Computed values

According to r2SCAN ΔSCF, an In atom (with a share of the trapped electrons; neighbours O at 2.10, 2.23 and 2.26 Å; nearest metal Zn at 2.55 Å; 2.17 Å from the defect) at an O vacancy holding one H (charge -1; as H on metal; the missing O was bonded to 2 In, 1 Ga and 1 Zn; nearest metals Ga at 2.0 Å, In at 2.2 Å, In at 2.2 Å, Zn at 2.3 Å and In at 3.4 Å) in amorphous phase of In-Ga-Zn-O with 5:1:3 cation stoichiometry (remark: not checked against measurements; a learned potential made the glass; it may ionize in a larger cell; metals trap two of the electrons, and in HSE06 such forms are almost never as stable as charge +1; without the cell's charged background, about 0.2 eV higher per unit of positive charge) has a core-electron binding energy shift ΔCEBE of In 3d from the In mean in the defect-free film of -0.48 eV.
At the RPBE level, hexagonal rhodium monoboride shows a unit-cell edge length a of 3.393 Å and a unit-cell edge length c of 4.173 Å. As measured, it has a = 3.309, c = 4.224 Å (hexagonal).
At the rev-vdW-DF2//r2SCAN+rVV10 level, the reaction C2F3O2* → C2F3O* + O* at a full inhibitor layer of CF3COOH (bound by CF3COOH → C2O2F3* + ½ H2; 6.1 per nm²) on bare Cu(111) slab (simulation cell cross-section 1.48 nm²) (remark: r2SCAN+rVV10 missed its lab check on layers' densities and losses; other bonds change too; the products may lie far above their lowest places) shows a reaction energy before product desorption of 1.94 eV.
At the optB88-vdW//rev-vdW-DF2 level, bond scission in cyclo[C(CH(CH3)2)CH2CH2C(CH3)CHCH]* that forms cyclo[C(CH(CH3)2)CHCH2C(CH3)CHCH]* and an adatom of H on Ru(10-15) (remark: not checked against measurements) shows a ΔE_r (each adsorbed species calculated separately) of -0.44 eV.
At the HSE06 level, an As dopant on a Zr site (As(Zr)) in monoclinic zirconium dioxide (charge -2, spin 1/2, about C1 symmetry, nucleus: O with 3 Zr at 2.06 to 2.16 Å, 2.97 Å from the atom with the most spin) (remark: this charge is never the stable one) shows a l = 1 component of the spin population in the atom's PAW sphere of 0.007 electrons.
According to r2SCAN+rVV10, Ni on Mo's site in 3R-MoS2 [R3m] (remark: this charge state isn't settled) has a net atomic charge of Ni from Bader analysis, defect charge state -1 of 0.58 e and a net atomic charge of Ni from Bader analysis, defect charge state -2 of 0.57 e.
According to PBEsol, a Ga dopant on a Ti site (Ga(Ti)) in B1 titanium monocarbide (remark: not checked against measurements) has a principal value of the isotropic elastic dipole tensor, P (positive = expansive) of 2.5 eV.
According to PBEsol on HSE06 geometries, the La–H complex (La(Hf)–H(i)) in monoclinic hafnia [P21/c] (charge +1, spin 1/2, about C1 symmetry, nucleus: Hf with 7 O at 2.03 to 2.23 Å, 3.1 Å from the atom with the most spin) (remark: the isotropic part lacks core polarization) has a ¹⁷⁷Hf isotropic hyperfine parameter a_iso of -6.97 MHz and a ¹⁷⁷Hf anisotropic hyperfine parameter b (A∥ = a + 2b) of -0.26 MHz.
According to LDA, wurtzite Al0.75Sc0.25N with 16.7% Y on the cation sublattice ((0001) film, -1% epitaxial strain, one Al28Sc12Y8N48 SQS supercell) (remark: not checked against measurements) has a piezoelectrically stiffened longitudinal sound velocity along the c axis of 7.94 km/s.
According to rev-vdW-DF2, H adatom on the Ir(111) surface with an initial P areal density of 5.0 nm⁻² (cell cross-section 1.61 nm^2) has a net Bader charge of the adsorbate of -0.07 e, an adsorbate-induced work function change of 0.01 eV and a maximum harmonic vibrational wavenumber of the adsorbate of 2111 1/cm.
According to r2SCAN+rVV10, HfCl4 adsorbed on a full inhibitor layer of (dimethylamino)trimethylsilane (bound by SiMe3(NMe2) + H* → SiC3H9* + C2H7N; 2.8 per nm²) on Cu2O(100) model of the Cu native oxide, with 5.6 bridging OH sites per nm² (simulation cell cross-section 1.43 nm²) has a minimum interatomic distance between Hf of the adsorbed molecule and H of the inhibitor layer of 2.91 Å, an elevation of the precursor's Hf above the highest non-hydrogen atom of the undisturbed layer of 3.5 Å and an adsorbate net charge from Bader analysis of 0.00 e.
According to LAK on r2SCAN geometries, an O atom (bonded to 1 In and 2 Ga; 2.46 Å from the defect) at interstitial H (charge -1; as H on metal; nearest metals Ga at 1.7 Å, In at 2.3 Å, Ga at 2.5 Å, Ga at 2.6 Å and Zn at 3.1 Å) in amorphous InGaZnO4 (cooled at 270 K/ps) (remark: such values missed their lab check; a learned potential made the glass; usually not the lowest form at this charge) has a ¹⁷O quadrupole coupling constant (C_Q) of 5.76 MHz.